When the (100) surface of tetragonal GaIn$_{2}$P$_{3}$ in I$\bar{4}$m2, #119 (6.1 Å thick film) is calculated with GGA-PBEsol, the mean nearest-neighbour distance is 2.449 Å, the film thickness measured between the outermost atomic centers is 4.615 Å and the minimum distance between any two atoms is 2.357 Å.

We ran PBE+D3(BJ) on a two-dimensional crystal of 1T-titanium diselenide (4L) and found that its mean nearest-neighbour distance is 2.543 Å, its thickness between the outermost atoms is 20.88 Å and its mean interlayer distance is 5.912 Å.

When a two-dimensional crystal of orthorhombic VMoTe$_{4}$ in Pmma, #51 (2L) is calculated with rev-vdW-DF2, the mean nearest-neighbour distance is 2.688 Å, the thickness between the outermost atoms is 10.54 Å and the mean interlayer distance is 6.867 Å.

We ran GGA-PBE on the (10$\bar{1}$1) surface of rhombohedral CuAu$_{4}$ in R$\bar{3}$m, #166 (5.0 Å thick film) and found that its mean nearest-neighbour distance is 2.693 Å, its film thickness measured between the outermost atomic centers is 4.485 Å and its minimum distance between any two atoms is 2.610 Å.

When a two-dimensional crystal of orthorhombic MoSnS$_{4}$ in Pmmn, #59 (1 ML) is calculated with PBE+D3(BJ), the mean nearest-neighbour distance is 2.451 Å, the thickness between the outermost atoms is 3.138 Å, the cell parameter a is 3.299 Å and the lattice constant b is 6.236 Å.

When the (11$\bar{2}$0) surface of rhombohedral AlTa in R$\bar{3}$m, #166 (5.8 Å thick film) is calculated with GGA-PBE, the mean nearest-neighbour distance is 2.747 Å, the film thickness measured between the outermost atomic centers is 4.160 Å and the minimum distance between any two atoms is 2.711 Å.

When a (100) slab of zirconium dioxide (around 7 angstroms thick, outermost oxygen swapped out for selenium) is calculated with GGA-PBEsol, the mean nearest-neighbour distance is 2.184 Å, the thickness between the outermost atoms is 7.835 Å and the nearest-neighbour separation between a substitutional atom and the host film is 2.671 Å.

When the (11$\bar{2}$0) surface of rhombohedral SnPb$_{4}$SeTe$_{4}$ in R3m, #160 (4.6 Å thick film) is calculated with GGA-PBE, the mean nearest-neighbour distance is 2.976 Å, the film thickness measured between the outermost atomic centers is 2.594 Å and the minimum distance between any two atoms is 2.754 Å.

We ran GGA-PBE on the (100) surface of orthorhombic Ga$_{3}$NAs$_{2}$ in Imm2, #44 (7.6 Å thick film) and found that its mean nearest-neighbour distance is 2.114 Å, its film thickness measured between the outermost atomic centers is 6.481 Å and its minimum distance between any two atoms is 1.885 Å.

When the (100) surface of tetragonal ruthenium(IV) oxide in P4$_{2}$/mnm, #136 (8.9 Å thick film) is calculated with GGA-PBEsol, the mean nearest-neighbour distance is 1.911 Å, the film thickness measured between the outermost atomic centers is 8.635 Å and the minimum distance between any two atoms is 1.890 Å.

We ran PBE+D3(BJ) on a two-dimensional crystal of trigonal vanadium disulfide in P$\bar{3}$m1, #164 (2L) and found that its mean nearest-neighbour distance is 2.332 Å, its thickness between the outermost atoms is 8.596 Å and its mean interlayer distance is 5.637 Å.

When the (110) surface of tetragonal Ni$_{4}$Mn in I4/mmm, #139 (5.1 Å thick film) is calculated with GGA-PBEsol (remark: doubtful), the mean nearest-neighbour distance is 2.383 Å, the film thickness measured between the outermost atomic centers is 3.383 Å and the minimum distance between any two atoms is 2.331 Å.

When the (11$\bar{2}$0) surface of trigonal Nb$_{2}$CN in P3m1, #156 (9.8 Å thick film) is calculated with GGA-PBEsol, the mean nearest-neighbour distance is 2.005 Å, the film thickness measured between the outermost atomic centers is 8.207 Å and the minimum distance between any two atoms is 1.959 Å.

When the (10-10) surface of PbCdTe2 in R-3m (5.2 Å film) is calculated with GGA-PBE, the mean nearest-neighbour distance is 2.906 Å, the film thickness measured between the outermost atomic centers is 4.683 Å and the minimum distance between any two atoms is 2.789 Å.

We ran r²SCAN on the (110) surface of tetragonal ordered Hf$_{0.5}$Zr$_{0.5}$C in P4/mmm, #123 (4.7 Å thick film) and found that its mean nearest-neighbour distance is 2.204 Å, its film thickness measured between the outermost atomic centers is 2.245 Å and its minimum distance between any two atoms is 2.176 Å.

We ran GGA-PBEsol on the (11$\bar{2}$0) surface of trigonal Si$_{2}$CGe in P3m1, #156 (8.5 Å thick film) and found that its mean nearest-neighbour distance is 2.003 Å, its film thickness measured between the outermost atomic centers is 8.307 Å and its minimum distance between any two atoms is 1.820 Å.

We ran GGA-PBEsol on the (10$\bar{1}$0) surface of trigonal CoMnS$_{2}$ in P$\bar{3}$m1, #164 (8.5 Å thick film) and found that its mean nearest-neighbour distance is 2.228 Å, its film thickness measured between the outermost atomic centers is 7.440 Å and its minimum distance between any two atoms is 2.179 Å.

When the (100) surface of tetragonal IrWO$_{4}$ in P$\bar{4}$2$_{1}$m, #113 (6.9 Å thick film) is calculated with GGA-PBEsol, the mean nearest-neighbour distance is 1.895 Å, the film thickness measured between the outermost atomic centers is 6.737 Å and the minimum distance between any two atoms is 1.815 Å.

When a (10$\bar{1}$0) slab of manganese antimonide (around 10 angstroms thick, outermost antimony swapped out for phosphorus) is calculated with GGA-PBEsol, the mean nearest-neighbour distance is 2.562 Å, the thickness between the outermost atoms is 8.200 Å and the nearest-neighbour separation between a substitutional atom and the host film is 2.438 Å.

We ran GGA-PBEsol on the (101) surface of RbFe2As2 in I4/mmm (3.6 Å film) and found that its mean nearest-neighbour distance is 2.534 Å, its film thickness measured between the outermost atomic centers is 2.686 Å and its minimum distance between any two atoms is 2.301 Å.

We ran GGA-PBEsol on the (001) surface of rutile iridium oxide (4.7 Å thick film) and found that its mean nearest-neighbour distance is 1.906 Å, its film thickness measured between the outermost atomic centers is 3.093 Å and its minimum distance between any two atoms is 1.880 Å.

We ran PBE+D3(BJ) on a two-dimensional crystal of rhombohedral bismuth telluride in R$\bar{3}$m, #166 (1 ML) and found that its mean nearest-neighbour distance is 3.095 Å, its thickness between the outermost atoms is 7.584 Å and its cell parameter a is 4.350 Å.

When the (010) surface of monoclinic ordered Sn$_{0.5}$Ge$_{0.5}$Te in Cm, #8 (4.3 Å thick film) is calculated with GGA-PBEsol, the mean nearest-neighbour distance is 2.803 Å, the film thickness measured between the outermost atomic centers is 2.258 Å and the minimum distance between any two atoms is 2.755 Å.

When the (110) surface of orthorhombic Pd$_{2}$CoTi$_{3}$Ge$_{3}$ in Amm2, #38 (7.1 Å thick film) is calculated with GGA-PBE, the mean nearest-neighbour distance is 2.430 Å, the film thickness measured between the outermost atomic centers is 6.706 Å and the minimum distance between any two atoms is 2.231 Å.